Calculated properties

MgPt₅Ge (space group P4/mmm) by r²SCAN => modulus of rigidity 79 GPa, E-modulus 209 GPa